First-principles data

formula & space group & system & method & remark & energy of substitution [eV] \\
\hline
ZnInAsSe & R3m & gallium replacing zinc, on 1 of 7 sublattice sites & LDA & - & 0.91 \\
HfNbWC$_3$ & P3m1 & scandium replacing hafnium, on 1 of 4 sublattice sites & PBEsol & doubtful: the cells may differ in a second way, such as a distortion that only some of them made, so their differences needn't come from the stated change & 0.05 \\
Sn$_6$GeSi$_5$ & Pm & antimony replacing silicon (site 3 of 5), on 1 of 10 sublattice sites & PBEsol & - & 0.26 \\
cubic inverse perovskite Ca$_3$GeO & - & sulfur replacing oxygen, on 1 of 8 sublattice sites & HSE06 & - & 3.47 \\
ordered In$_{0.125}$Ga$_{0.875}$P & Amm2 & arsenic replacing phosphorus (site 3 of 4), on 1 of 16 sublattice sites & r2SCAN & - & 0.15 \\
InSnBr$_3$ & R3c & cadmium replacing indium, on 1 of 6 sublattice sites & LDA & doubtful: it includes the strain energy of another functional's geometry & 1.23 \\
Ba$_4$GeTeI$_2$ & P2/m & antimony replacing germanium, on 1 of 4 sublattice sites & r2SCAN & - & -1.64 \\
SrIr2P2 & P32 & Ni substituting for Ir (site 2 of 2), 1 in 18 & optB88-vdW & doubtful: it includes the strain energy of another functional's geometry & 0.47 \\
ScAg$_3$Zn$_2$ & P6$_3$/mmc & tungsten replacing scandium, on 1 of 6 sublattice sites & MS-PBEl & doubtful: it includes the strain energy of another functional's geometry & 3.67 \\
gamma-VH$_2$ & - & tin replacing vanadium, on 1 of 16 sublattice sites & PET-OMat-S (machine-learned potential) & - & 4.21 \\
Ag$_5$Al$_3$ & R3m & indium replacing silver (site 4 of 5), on 1 of 20 sublattice sites & WC & doubtful: it includes the strain energy of another functional's geometry & 0.15 \\
BaZn$_6$Si$_2$ & P4/mmm & cadmium replacing zinc (12-fold site), on 1 of 24 sublattice sites & r²SCAN+D4 & - & 0.10 \\
Ba$_3$AlO$_5$ & I4/mcm & rubidium replacing barium (10-fold site), on 1 of 24 sublattice sites & r2SCAN & - & 4.69 \\
PdNb$_2$S$_6$ & C2/m & tellurium replacing sulfur (site 2 of 3), on 1 of 18 sublattice sites & rev-vdW-DF2 & doubtful: it includes the strain energy of another functional's geometry & 1.20 \\
L12 AuCu$_3$ & Pm-3m & gallium replacing copper, on 1 of 24 sublattice sites & AM05 & doubtful: it includes the strain energy of another functional's geometry & -0.41 \\
In2Al4As3Sb3 & P1 & S substituting for As (next to 3 Al and 1 In), 1 in 6 & MS2 & doubtful: it includes the strain energy of another functional's geometry & 0.45 \\
RbNaZnS$_2$ & C2/c & silver replacing zinc, on 1 of 6 sublattice sites & LDA & doubtful: it includes the strain energy of another functional's geometry & 2.22 \\
α-YAl$_3$ & - & silicon replacing aluminum, on 1 of 18 sublattice sites & r2SCAN & - & -0.03 \\
La5Si2Sb & Fmmm & Ge substituting for Si, 1 in 8 & LDA & doubtful: it includes the strain energy of another functional's geometry & -0.28 \\
Mg$_3$V$_2$O$_8$ & Cmce & platinum replacing vanadium, on 1 of 4 sublattice sites & PBEsol & doubtful: the cell isn't fully relaxed & 10.48 \\
AlSiP & P3m1 & mercury replacing aluminum (next to 3 P and 1 Si), on 1 of 18 sublattice sites & r²SCAN+D4 & - & 2.38 \\
Gd$_7$RuI$_{12}$ & R-3 & lanthanum replacing gadolinium (6-fold site), on 1 of 14 sublattice sites & PBEsol & - & -0.04 \\
Ni$_3$V$_2$O$_8$ & Cmce & antimony replacing nickel (site 1 of 2), on 1 of 6 sublattice sites & r2SCAN & doubtful & 2.54 \\
wolframite-type MgWO$_4$ & P2/c & arsenic replacing oxygen (next to 1 W), on 1 of 16 sublattice sites & LDA & doubtful: it includes the strain energy of another functional's geometry & 8.05 \\